Within rev-vdW-DF2, Sn$_{3}$S$_{2}$Te$_{4}$ (P3m1) (+1.5% uniaxial deformation along [11$\bar{2}$0]) (remark: doubtful) is found to have an energy relative to the unstrained cell of 0.844 meV/atom.
CaH$_{2}$ (Fm$\bar{3}$m) (under biaxial strain of +1% in the (001) plane, other dimensions fixed) was studied in LAK, where its energy relative to the unstrained cell equals 1.320 meV/atom and its mean in-plane stress, positive in tension equals 1.249 GPa.
Within MACE-MPA-0 (machine-learned potential), Sr$_{2}$Au$_{3}$Ag$_{4}$ (Fmmm) (-1.5% uniaxial deformation along [001]) is found to have an energy relative to the unstrained cell of 1.190 meV/atom and a uniaxial stress, positive in tension of -1.143 GPa.
Within PBEsol, Cd$_{2}$Zr$_{3}$O$_{8}$ (C2/m) ((010) in-plane biaxial strain of +1%) is found to have an energy relative to the unstrained cell of 1.661 meV/atom and a mean in-plane stress, positive in tension of 2.134 GPa.
Within SevenNet-0+D3(BJ) (machine-learned potential), Zn3STe2 (P3m1) (+1% uniaxial strain along [1-100], other dimensions held) is found to have an energy relative to the unstrained cell of 0.553 meV/atom and a uniaxial stress, positive in tension of 0.684 GPa.
Within PBEsol, ordered Ge$_{0.8}$Si$_{0.2}$C (Cm) (+1% uniaxial deformation along [010]) is found to have an energy relative to the unstrained cell of 0.899 meV/atom and a uniaxial stress, positive in tension of 2.374 GPa.
Within PET-OMat-S (machine-learned potential), Cr$_{2}$TiTe$_{2}$Se$_{2}$ (Cm) (-0.5% uniaxial deformation along [100]) is found to have an energy relative to the unstrained cell of 0.117 meV/atom and a uniaxial stress, positive in tension of -0.340 GPa.
Within r²SCAN+D4, β-As$_{2}$Te$_{3}$ (R$\bar{3}$m) (under biaxial strain of +2.25% in the (0001) plane, other dimensions fixed) is found to have an energy relative to the unstrained cell of 9.846 meV/atom and a mean in-plane stress, positive in tension of 2.399 GPa.
BaHfSb$_{2}$O$_{8}$ (C2/m) ((001) in-plane biaxial strain of -1.5%) was studied in PBEsol, where its energy relative to the unstrained cell equals 2.582 meV/atom and its mean in-plane stress, positive in tension equals -1.418 GPa.
Ca$_{5}$Pt$_{4}$ (C2/m) ((001) in-plane biaxial strain of +1.5%) was studied in SevenNet-0 (machine-learned potential), where its energy relative to the unstrained cell equals 1.928 meV/atom and its mean in-plane stress, positive in tension equals 0.865 GPa.
Within rev-vdW-DF2, β-InSe (P6$_{3}$/mmc) (under biaxial strain of +2% in the (0001) plane, other dimensions fixed) is found to have an energy relative to the unstrained cell of 5.509 meV/atom and a mean in-plane stress, positive in tension of 1.403 GPa.
Within MACE-MPA-0 (machine-learned potential), In$_{12}$C$_{2}$P$_{3}$N (P1) ((001) in-plane biaxial strain of +2.4%) is found to have an energy relative to the unstrained cell of 3.835 meV/atom and a mean in-plane stress, positive in tension of 1.149 GPa.
Within PBEsol, Zr$_{2}$IrRu$_{3}$ (R$\bar{3}$m) (under biaxial strain of +1.5% in the (0001) plane, other dimensions fixed) is found to have an energy relative to the unstrained cell of 11.16 meV/atom and a mean in-plane stress, positive in tension of 7.859 GPa.
CsUTiTe5 (Pmma) (+2.4% biaxial strain in the (001) plane) was studied in r²SCAN (remark: doubtful), where its energy relative to the unstrained cell equals 5.816 meV/atom.
GaAl$_{2}$P$_{3}$ (Cc) (+1% uniaxial deformation along [100]) was studied in LDA, where its energy relative to the unstrained cell equals 0.786 meV/atom and its uniaxial stress, positive in tension equals 1.304 GPa.
ScAl2Ga2N5 (I-4m2) (-0.5% biaxial strain in the (001) plane) was studied in PBEsol, where its energy relative to the unstrained cell equals 0.453 meV/atom and its mean in-plane stress, positive in tension equals -1.166 GPa.
NiPdAuZn$_{3}$ (I4/mmm) (under biaxial strain of +1.5% in the (110) plane, other dimensions fixed) was studied in PET-OMAD-S (machine-learned potential), where its energy relative to the unstrained cell equals 5.917 meV/atom and its mean in-plane stress, positive in tension equals 4.544 GPa.
Within PBEsol, tetragonal SrTiO3 (I4/mcm) (+1.5% biaxial strain in the (110) plane) is found to have an energy relative to the unstrained cell of 6.027 meV/atom and a mean in-plane stress, positive in tension of 5.429 GPa.
Within PET-OMat-S (machine-learned potential), Co$_{3}$AgCu$_{4}$ (Cm) (+3.38% [100]/[010] shear strain) is found to have an energy relative to the unstrained cell of 1.671 meV/atom and a shear stress of 1.240 GPa.
Pb$_{2}$Y$_{2}$ZnW$_{2}$O$_{12}$ (R$\bar{3}$) ((0001) in-plane biaxial strain of +0.5%) was studied in SevenNet-l3i5 (machine-learned potential), where its energy relative to the unstrained cell equals 0.506 meV/atom and its mean in-plane stress, positive in tension equals 1.206 GPa.
Pb7S5Se2 (C2/m) (+3% biaxial strain in the (001) plane) was studied in PET-MAD-S 1.6 (machine-learned potential), where its energy relative to the unstrained cell equals 11.99 meV/atom and its mean in-plane stress, positive in tension equals 2.304 GPa.
Within GFN1-xTB (tight binding), ordered PbS$_{0.25}$Se$_{0.25}$Te$_{0.5}$ (Imma) (+3% [010]/[001] shear strain) is found to have an energy relative to the unstrained cell of 1.274 meV/atom and a shear stress of 0.503 GPa.
ordered Hf$_{0.5}$Zr$_{0.5}$SnS$_{4}$ (P2/m) (+4.5% [100]/[010] shear strain) was studied in SCAN+rVV10, where its energy relative to the unstrained cell equals 6.507 meV/atom and its shear stress equals 1.955 GPa.
Within PET-OMAD-S (machine-learned potential), beta-Y$_{2}$NCl$_{3}$ (C2/m) (-1.2% uniaxial deformation along [010]) is found to have an energy relative to the unstrained cell of 0.839 meV/atom and a uniaxial stress, positive in tension of -1.020 GPa.
Ag$_{5}$Au$_{2}$ (I4/mmm) ((100) in-plane biaxial strain of -1%) was studied in HSE06, where its energy relative to the unstrained cell equals 2.170 meV/atom and its mean in-plane stress, positive in tension equals -1.989 GPa.
monoclinic V2RuIrRh8 (C2/m, No. 12) (applied [100]–[010] shear of +1.2%) was studied in SevenNet-0 (machine-learned potential), where its energy relative to the unstrained cell equals 0.567 meV/atom and its shear stress equals 1.079 GPa.
Within PET-OMAD-S (machine-learned potential), Nb$_{2}$GaC MAX phase (P6$_{3}$/mmc) (+1% [0001] uniaxial strain, lateral dimensions fixed) is found to have an energy relative to the unstrained cell of 1.167 meV/atom and a uniaxial stress, positive in tension of 2.643 GPa.
Within PBEsol, Fe$_{13}$Ge$_{3}$ (Pm$\bar{3}$m) (-3% uniaxial deformation along [111]) (remark: doubtful) is found to have an energy relative to the unstrained cell of 12.10 meV/atom.
Within PET-OMat-S (machine-learned potential), HfTa$_{2}$W$_{8}$ (C2/m) (-0.75% uniaxial deformation along [001]) is found to have an energy relative to the unstrained cell of 0.694 meV/atom and a uniaxial stress, positive in tension of -1.813 GPa.
Within MACE-MPA-0+D3(BJ) (machine-learned potential), Ga$_{2}$AlB$_{2}$N$_{5}$ (Imm2) (+3.6% [010]/[001] shear strain) is found to have an energy relative to the unstrained cell of 6.590 meV/atom and a shear stress of 6.738 GPa.
Within MACE-MPA-0+D3(BJ) (machine-learned potential), In$_{2}$Al$_{2}$Ga$_{2}$Te$_{5}$Se (Cm) (+4.5% uniaxial deformation along [010]) is found to have an energy relative to the unstrained cell of 8.812 meV/atom and a uniaxial stress, positive in tension of 1.938 GPa.
Within PET-OMAD-S (machine-learned potential), Zr$_{5}$Sb$_{4}$ (P6$_{3}$/mcm) ((11$\bar{2}$0) in-plane biaxial strain of -1%) is found to have an energy relative to the unstrained cell of 2.797 meV/atom and a mean in-plane stress, positive in tension of -2.159 GPa.